crystal  case  functional  remark  result
the reaction BH3* → BH2* + H* on Rh(111) precovered with 11.9 F per nm²  1.01 nm² cell  RPBE//rev-vdW-DF2  -  forward barrier E_a,fwd, referenced to the adsorbed reactant 0.36 eV; reverse activation barrier from the separately adsorbed products 0.10 eV; transition-state energy relative to that on the clean surface, both referenced to the gas phase 2.27 eV
the reaction (CH3)2NNH2* → N(CH3)2* + NH2* on Mo(110) precovered with 8.0 Cl per nm²  1.12 nm² cell  RPBE//rev-vdW-DF2  the layer rearranges into a higher form than its reference, and a lower one may exist; the barrier may be too high, as the path starts above the reactants' lowest state; the reactant is unbound in this method, so this means little  forward barrier E_a,fwd, referenced to the adsorbed reactant 1.44 eV